Simulation summary

Compound & Symmetry & Case & Theory & Remark & Energy per atom referenced to the Cm-ordered phase with 47% unlike pairs [meV/atom] \\
\hline
ordered Mg$_{0.4}$Zn$_{0.4}$Cd$_{0.2}$Se$_{0.8}$Te$_{0.2}$ & Cm & R3m-type order, 40% pairs of dissimilar atoms & HSE06 hybrid DFT & doubtful: it includes the strain energy of another functional's geometry & 5.034 \\